Simulation summary

Crystal; Symmetry; Case; Theory; Remark; Result
BZT (barium zinc tantalum oxide); -; -; TPSS; doubtful: it includes the strain energy of another functional's geometry; ΔHf -2.89 eV per atom
ordered GaSb₀.₂₅As₀.₇₅; P-43m, cubic; -; DFT (PBEsol); -; volume 24.1 Å^3/atom
ordered Sc₀.₅Al₀.₅N; R-3m, rhombohedral; -; DFT (PBEsol); -; electron effective mass 0.35 m_e
ordered Hg₀.₅Zn₀.₅S; P3m1, trigonal; +1% (10-10) biaxial strain; DFT (PBEsol); -; volume 22.4 Å^3/atom